When a surface Ru atom (bonded to H and 9 Ru; level with the adsorbate-free surface's top heavy atom; one of 2 alike) beside reacted HCOOH (split into CHO2 (on Ru) and H (on Ru)) on clean Ru(0001) surface (coverage 0.99 per nm²) is calculated with RPBE ΔSCF on r²SCAN+rVV10 geometries (remark: other products may be lower), the binding energy E_b of the ruthenium 3d5/2 level with respect to the Fermi energy after calibration to one experimental line is 279.62 eV and the ruthenium 3d5/2 core-electron binding energy shift (ΔCEBE) from the same level in the substrate is -0.38 eV.